First-principles data

- trigonal Sc2In4O9 [P-3c1]: r2SCAN E_form -2.5 eV/atom
- tetragonal Zr3Tc2Ga [P4/mmm]: r2SCAN E_form -0.5 eV/atom
- tetragonal Sm2Pd2In [P4/mbm]: r2SCAN E_form -0.9 eV/atom
- tetragonal Ho2ZnSb4 [P-4m2]: r2SCAN+rVV10 E_form -0.8 eV/atom